Simulation summary

Crystal; Space group; Functional; Debye characteristic temperature from elastic data [K]
Al8As7P; Pmm2; GFN1-xTB (tight binding); 333.2